DFT results

Compound, System, Theory, Remark, "log10 of the probability of reaction per impinging gas molecule at 300 °C, provided the layer does not block it"
surface reaction HCOOH* → HCOO* + H* over Rh(211) in the presence of 1.7 adsorbed acac groups per nm², "1.78 nm² cell, acac: acetylacetonate", harmonic transition-state theory on optB88-vdW//rev-vdW-DF2, the same calculation in rev-vdW-DF2 missed its lab check on clean surfaces' barriers; any barrier to entering the layer is left out, 0.0
reaction CH3CH2I* → CH3CHI* + H* on Ru(0001) precovered with 1.3 hfac per nm², "1.59 nm² cell, hfac: hexafluoroacetylacetonate", harmonic transition-state theory on optB88-vdW//rev-vdW-DF2, "the same calculation in rev-vdW-DF2 missed its lab check on clean surfaces' barriers; any barrier to entering the layer is left out; only an estimate, as no saddle converged; further bonds break past the saddle", 0.0
breakup of surface-bound CH3OH into adsorbed CH3 and OH fragments on the (321) face of molybdenum already carrying 2.7 CH2CHCH2 per square nanometer, 1.11 nm² surface supercell, harmonic transition-state theory on RPBE//rev-vdW-DF2, a structure isn't fully relaxed; any barrier to entering the layer is left out, -9.6
H2O2* → 2 OH* at an Ir(111) surface covered beforehand by 1.9 (EtCp) per square nanometre, 1.61 nm² surface supercell, harmonic transition-state theory on optB88-vdW//rev-vdW-DF2, the same calculation in rev-vdW-DF2 missed its lab check on clean surfaces' barriers; any barrier to entering the layer is left out, 0.0